* SiC (I-4m2), -1% biaxial strain in the (001) plane: GGA-PBEsol DOS within ~0.2 eV of EF 0.197 states/eV per atom, mean in-plane stress (negative in compression) -3.046 GPa
* Al3NPSb (P3m1, no. 156), +3% uniaxial strain parallel to [11-20]: GGA-PBEsol DOS within ~0.2 eV of EF 0.256 states/eV per atom, strain energy 3.141 meV atom⁻¹, axial stress under uniaxial loading (tensile positive) 2.062 GPa
* ordered W0.5Mo0.5Ru3 (P-6m2, no. 187), biaxial ε∥ = +2%, (0001) plane: GGA-PBE DOS within ~0.2 eV of EF 1.035 states/eV per atom
* CeB3C3 (R3m): GGA-PBEsol (remark: doubtful) DOS within ~0.2 eV of EF 0.534 states/eV per atom, spin polarization P close to the Fermi level 23.27 %, largest single-site spin moment (m_max) 0.121 μB
* GeTiCSn (Pmm2), +0.5% biaxial strain in the (001) plane: GGA-PBE DOS within ~0.2 eV of EF 0.648 states/eV per atom, strain energy 0.284 meV atom⁻¹, mean in-plane stress (negative in compression) 0.434 GPa
* VTiO4 (Cmmm, no. 65): revPBE DOS within ~0.2 eV of EF 0.486 states/eV per atom, spin polarization P close to the Fermi level 99.96 %, largest single-site spin moment (m_max) 0.951 μB
* Zr2Ge2TeO (P4mm, no. 99), 10 GPa: TPSS (remark: doubtful: the average over energy may be far from the value at the Fermi level itself, and can even change the other way) DOS within ~0.2 eV of EF 0.158 states/eV per atom
* Nb (Im-3m): GGA-PBE DOS within ~0.2 eV of EF 1.547 states/eV per atom, average band velocity magnitude at EF 5.512 10⁵ m/s